Calculated properties

| crystal | symmetry | method | bulk modulus K [GPa] |
|---|---|---|---|
| AgRh2Ir3Sb4Se8 | No. 147 | r²SCAN+rVV10 | 126 |